Computed values

| crystal | space group | case | method | result |
|---|---|---|---|---|
| 4H-SiC | P63mc | As on Si's site next to Mg on Si's site, 4H polytype, charge +1, spin 1, on the hexagonal site of Si and the quasi-cubic site of Si, about Cs symmetry, nucleus: Mg with 4 C at 2.07 to 2.13 Å, part of the defect, 2.13 Å from the atom with the most spin | r²SCAN on HSE06 geometries | ²⁵Mg NQCC -9.87 MHz; Voronoi spin population of the atom 0.095 electrons |
| rock-salt MgO | - | Ag on the Mg site, charge 0, spin 1/2, about D4h symmetry, nucleus: Mg with 6 O at 1.99 to 2.12 Å, 4.25 Å from the atom with the most spin, mean of 4 alike | HSE06 | ²⁵Mg NQCC -5.71 MHz; asymmetry parameter η 0.06; Voronoi spin population of the atom 0.002 electrons; p-projected spin magnetization within the atom's PAW sphere 0.001 electrons |